{"compound": "amorphous InGaZnO4 (cooled at 270 K/ps)", "system": "O atom (bonded to 3 Ga; 3.40 Å from the defect) at interstitial H (charge -1; as H on metal; nearest metals Ga at 1.6 Å, Zn at 2.5 Å, Zn at 2.8 Å, Ga at 3.1 Å and Ga at 3.2 Å)", "method": "r2SCAN meta-GGA", "remark": "such values missed their lab check; a learned potential made the glass; usually not the lowest form at this charge", "quadrupole coupling C_Q of ¹⁷O [MHz]": 6.44, "field-gradient asymmetry η": 0.35}